Simulation summary

Crystal; System; Theory; Remark; Result
gaseous triethylantimony (SbEt3); Sb atom (bonded to 3 C), free gas-phase molecule; r2SCAN ΔSCF on r2SCAN+rVV10 geometries; "its lab check passed, but lacked some of these elements; its calibration, in a metal, may not carry over"; core-level Sb 3d5/2 binding energy (from the vacuum level, calibrated to one measured line) 533.93 eV
bare Cu(111) surface; Sb atom (bonded to 3 Cu of the surface) of reacted SbCl3 (split into Sb (on Cu) and 3 × Cl (on Cu)), 1.14 nm⁻² coverage; RPBE ΔSCF on r2SCAN+rVV10 geometries; "its lab check passed, but had no case like this; its calibration, in a metal, may not carry over; other products may be lower"; core-level Sb 3d5/2 binding energy (from the Fermi level, calibrated to one measured line) 527.10 eV
gaseous trimethylantimony (SbMe3); Sb atom (bonded to 3 C), free gas-phase molecule; RPBE ΔSCF on r2SCAN+rVV10 geometries; "its lab check passed, but lacked some of these elements; its calibration, in a metal, may not carry over"; core-level Sb 3d5/2 binding energy (from the vacuum level, calibrated to one measured line) 534.33 eV
gaseous antimony tribromide (SbBr3); Sb atom (bonded to 3 Br), isolated molecule; r2SCAN ΔSCF on r2SCAN+rVV10 geometries; "its lab check passed, but lacked some of these elements; its calibration, in a metal, may not carry over"; core-level Sb 3d5/2 binding energy (from the vacuum level, calibrated to one measured line) 537.24 eV